First-principles data

α-Al2O3 [R-3c], S migration by the interstitial mechanism, path: the lowest for long-range travel, charge +2 | DFT-HSE06 (remark: a rival form or path lies close; not checked against measurements) | lowest eigenvalue of the saddle-point elastic dipole tensor relative to the orientation-averaged ground state (positive for lattice expansion) -9.4 eV | ΔP<sub>2</sub> (ΔP<sub>1</sub> ≤ ΔP<sub>2</sub> ≤ ΔP<sub>3</sub>), principal values of the saddle-point elastic dipole minus the orientation-averaged ground-state dipole, positive = expansive -1.1 eV | largest principal value of the saddle-point elastic dipole tensor relative to the orientationally averaged ground-state dipole tensor (positive for lattice expansion) 25.3 eV
a 5-layer stack of WS2 in AbA BcB CaC BcB CbC stacking, sites lettered from the bottom, anions in capitals | HSE06 on r2SCAN+rVV10 geometries (remark: not checked against measurements) | calculated band-gap energy 1.7 eV
monoclinic hafnium oxide [P2<sub>1</sub>/c], gold dopant on a hafnium site, spin-polarized, total moment 0 μB at charge state -3 and 1 μB at charge state -4 | HISS (remark: it has rearranged away from the named sites; one charge is never the lowest (negative U); the host also self-traps holes; such values missed their lab check) | classical (Franck-Condon) emission energy for radiative hole capture at charge -4 4.17 eV
hydroxylated α-cristobalite SiO<sub>2</sub>(101) (single silanols, 4.9 OH/nm²), N atom (in C7H12HfNO; bonded to 2 C and Hf) of the adsorbed product of the step O-Hf(C5H5)(NMe2)2* + H2O → O-Hf(C5H5)(NMe2)(OH)* + HNMe2 (earlier: HfCp(NMe2)3 binds at O-H and loses NMe2 as HNMe2), coverage 0.61 × 10¹⁴ cm⁻² | HSE06 ΔSCF on r2SCAN+rVV10 geometries (remark: its lab check passed, but had no case like this; the product may have lower forms) | N 1s XPS binding energy referred to the vacuum level of the surface before adsorption and calibrated to a single measured peak 403.51 eV
a-GaZnO (Ga:Zn = 1:5), Zn atom (bonded to 4 O at 1.95 to 2.12 Å), no defects, quench #2 | r2SCAN with semicore states (remark: such values missed their lab check; a learned potential made the glass) | zinc-67 quadrupolar coupling C_Q -20.5 MHz
Ir(111), with a quarter layer of O in fcc hollows (2×2), C atom (in C4H10AlO; bonded to 3 H and C; C-C 1.52 Å) of reacted AlMe2(OiPr) (split into C4H10AlO (on Ir and O) and CH3 (on O)), coverage 0.98 per nm² | RPBE ΔSCF on r2SCAN+rVV10 geometries (remark: not checked against measurements; other products may be lower) | core-level C 1s binding-energy shift (relative to C bonded to 3 H and C in gaseous AlMe2(OiPr), after adding the adsorbate-free surface's work function) -0.52 eV
the gas-phase reaction GaH3(NMe3) → GaH3 + NMe3 | ωB97M-V//PBE0-D3(BJ) (remark: this method missed its lab check) | bond dissociation enthalpy, ΔH_298 104.6 kJ/mol | ΔG (298 K, 1 bar) 60 kJ/mol | ΔG (500 K, 1 bar) 30 kJ/mol | ΔG (700 K, 1 bar) 1 kJ/mol
gaseous GaMe2Cl, name: chlorodimethylgallium | ωB97M-V//ωB97X-D3(BJ) (remark: not checked against measurements) | adiabatic ionization potential 9.41 eV | EA (adiabatic) 0.40 eV | vertical detachment energy of the anion 1.44 eV
vanadium aluminum carbide [P6<sub>3</sub>/mmc], silicon interstitial | DFT-r2SCAN | local magnetic moment on Si 0.0 μ_B | relaxation volume ΔV<sub>rel</sub> 12.9 Å^3 | shortest Si-Al interatomic distance 2.24 angstrom | shortest Si-V interatomic distance 2.64 angstrom
clean Mo(110), ordered monolayer of the phosphonic acid C8H19O3P (R-PO(OH)2 → RPO3H* + ½ H2, R = octyl) | optB88-vdW on rev-vdW-DF2 geometries (remark: this kind of calculation missed its lab check) | energetically most favorable coverage on a per-molecule basis (out of 3.58, 4.09 and 4.77) 4.77 molecules/nm²
gas-phase fragmentation of SnFI⁺ to F⁺ and neutral SnI | ωB97M-V//ωB97X-D3(BJ) (remark: not checked against measurements) | dissociation energy at 0 K 13.27 eV
inward hopping of C at the Si termination of CoSi<sub>2</sub>(111), C areal density 2.0 nm⁻², from the energetically preferred site in the top 2.58 Å to that 2.58–5.16 Å below the surface | RPBE + harmonic transition-state theory on rescaled rev-vdW-DF2 geometries and vibrations (remark: not checked against measurements; the thin clean slab is slightly more stable with its upper planes slid; the saddle leads to a state with a displaced host atom) | common logarithm of the first-order rate constant (s⁻¹) at 200 °C -2.8 | common logarithm of the first-order rate constant (s⁻¹) at 300 °C 0.0 | common logarithm of the first-order rate constant (s⁻¹) at 400 °C 1.9
reaction of adsorbed AlCl with adsorbed H to give adsorbed Al and adsorbed HCl on the Al/Sc-terminated (111) surface of Al<sub>3</sub>Sc | r2SCAN+rVV10//rev-vdW-DF2 (remark: the same calculation in rev-vdW-DF2 missed its lab check; only an estimate, as no saddle converged; the top lies below the separated reactants or products) | ΔE‡ from the separately adsorbed reactants 1.88 eV
cadmium selenide [P6<sub>3</sub>mc], glide on (11-22) with slip vector 1/3[-1-123], interplanar spacing 1.39 Å at the slip plane | DFT-r2SCAN (remark: not checked against measurements) | γ<sub>usf</sub> with in-plane atomic positions held fixed and relaxation along the plane normal 862 mJ/m² | fraction of the full slip at which the generalized stacking fault energy peaks, relaxed only along the normal 0.75 | ideal shear strength (atoms relaxed only normal to the slip plane) 7.17 GPa
the gas-phase reaction Zn(OMe)2 → Zn(OMe) + OMe | a collision-limit estimate on ωB97M-V//PBE0-D3(BJ) (remark: not checked against measurements) | log10 of an upper bound on the high-pressure rate constant in s⁻¹ at 200 °C -18.7 | log10 of an upper bound on the high-pressure rate constant in s⁻¹ at 300 °C -12.2 | log10 of an upper bound on the high-pressure rate constant in s⁻¹ at 400 °C -7.6
splitting of a free CH<sub>2</sub>I molecule into neutral CH<sub>2</sub> and I fragments | PBE0-D3(BJ)//ωB97X-D3(BJ) (remark: not checked against measurements) | bond dissociation energy (BDE) at 0 K 2.86 eV